Calculated properties

When Cd4Sc (I4/m) is calculated with DFT-LDA, the volume is 20 Å³/atom. When TiPt3S6Se2 (P3m1) (-1.2% biaxial strain in the (0001) plane) is calculated with vdW-DF, the theoretical band gap is 0.0 eV.